We ran r2SCAN+rVV10 on the cadmium zinc telluride CdZnTe2 in P1 and found that its theoretical largest gap near EF is 1.331 eV and its theoretical electronic gap between occupied and empty levels is 1.331 eV.
We ran DFT-LDA on a neutral beryllium-site vacancy (V_Be) (14-fold site) in ThMn12-type Be12Ti (52-atom cell, Be-rich) (remark: doubtful: it includes the strain energy of another functional's geometry) and found that its defect formation energy is 1.7 eV.